Calculated properties

Formula & Space group & System & Functional & Remark & Result \\
\hline
zinc monoxide (ZnO) & P6$_3$mc, no. 186 & γ-line for a rigid shift of 1/3[$\bar{1}$2$\bar{1}$0] on the (10$\bar{1}$0) plane, between atomic planes 1.87 Å apart, with 10×10²⁰ free electrons per cm³ & HSE06 on r²SCAN geometries & not checked against measurements & unstable stacking fault energy (relaxed only along the normal) 1174 mJ/m² \\
argutite (germanium(IV) oxide) & - & $\mathrm{Co_{Ge}}$ defect, in its lowest form at each charge & r²SCAN & the supercell may bias an open shell's anisotropy; not checked against measurements & lowest principal value of the elastic dipole (positive if it expands the crystal) (charge 0) -3.6 eV; middle principal value of the elastic dipole (positive if it expands the crystal) (charge 0) -2.6 eV; highest principal value of the elastic dipole (positive if it expands the crystal) (charge 0) -1.3 eV \\
the reaction Ru(C6H6)(chd)* + O* → Ru(cyclo[CCHCHCHCHCH])(chd)* + OH* on Ru(0001) & - & chd: 1,3-cyclohexadiene & RPBE//rev-vdW-DF2 & this method puts whole depositions too far uphill & reaction energy (each species adsorbed separately) -1.08 eV \\
gaseous Cp & - & name: cyclopentadienyl radical & ωB97M-V//ωB97X-D3(BJ) & - & change in the cation's energy on relaxing from the neutral's geometry -0.20 eV; change in the anion's energy on relaxing from the neutral's geometry -0.18 eV \\